DFT results

Formula, System, Theory, Remark, "Infrared intensity (per cell, field normal to the surface) [km/mol]"
amorphous SiO₂ with 4.1 OH/nm², "band of the antisymmetric deformation of CH3 bonded to C (mixed with the antisymmetric deformation of CH3 bonded to N; scissor of CH2 bonded to C and N; 5 modes per cell) at the reacting site before the step (O)2Hf(NEtMe)2* + H2O → (O)2Hf(NEtMe)(OH)* + HNEtMe (earlier: Hf(NEtMe)4 binds at O-H and loses NEtMe as HNEtMe, then the grafted group loses NEtMe as HNEtMe to another O-H), 1.5 nm² supercell", r2SCAN+rVV10, "not checked against measurements; one small patch, and a learned potential made the glass", 3.4
bare (101̄0) surface of GaN, "band of the Hf-Cl stretch of Cl bonded to Hf (one mode per cell) at the reacting site after the step HfCl4 → HfCl3* + Cl*, 1.0 nm² supercell", rev-vdW-DF2, "not checked against measurements; the product may have lower forms; less sure, as it couples to atoms that were held", 19
Si(100)-(2×1):H with one H bonded to each Si of every dimer, "band of the bend of SiH bonded to three Si (6 modes per cell) at the reacting site before the step Si-H* + CoCp2 → Si-C5H5* + CoH(C5H5), 1.2 nm² supercell", r2SCAN+rVV10, not checked against measurements, 0.7
"hydroxylated m-HfO₂(1̄11) surface (OH coverage: 2.3 nm⁻² terminal, 2.3 nm⁻² bridging)", "band of the twist of CH2 bonded to C and Ga (mixed with the rock of CH3 bonded to C; the higher in wavenumber of 2 such; one mode per cell) at the reacting site after the step O-H* + GaEt3 → O-GaEt2* + C2H6, 1.3 nm² supercell", DFT-PBEsol, not checked against measurements; the product may have lower forms, 0.5
"Ge(100)-p(2×2) (clean, buckled dimers)", "band of the Ge-Si stretch of Si bonded to three C and Ge (mixed with the motion of the slab's own bonds; one mode per cell) at the reacting site after the step SiMe3(NMe2) → SiMe3* + NMe2*, 1.3 nm² supercell", DFT-PBEsol, not checked against measurements; the product may have lower forms, 1.6
amorphous InGaZnO₄ with 6.9 OH/nm², "band of the W-O stretch of OH bonded to Ga and W (mixed with the bend of OH bonded to Ga and In; one mode per cell) at the reacting site before the step O-H* + O-WF5* → (O)2WF4* + HF (earlier: WF6 binds at O-H and loses F as HF), 1.2 nm² supercell", rev-vdW-DF2, "not checked against measurements; one small patch, and a learned potential made the glass", 4.5
hydroxylated alpha-Al₂O₃ (0001) carrying 15.3 × 10¹⁴ bridging OH/cm², "band of the bend of OH bonded to two Al and Hf (mixed with the bend of OH bonded to two Al; the higher in wavenumber of 2 such; one mode per cell) at the reacting site before the step O-H* + (O)2HfCl2* → (O)3HfCl* + HCl (earlier: HfCl4 binds at O-H and loses Cl as HCl, then the grafted group loses Cl as HCl to another O-H), 1.4 nm² supercell", rev-vdW-DF2, not checked against measurements, 0.3
β-Si₃N₄(0001) covered with NH₂ (6.0 nm⁻²) and NH (6.0 nm⁻²), "band of the rock of NH2 bonded to Si (the highest in wavenumber of 3 such; one mode per cell) at the reacting site after the step N-H* + Hf(NEtMe)4 → N-Hf(NEtMe)3* + HNEtMe, 1.5 nm² supercell", rev-vdW-DF2, not checked against measurements; the product may have lower forms, 8.6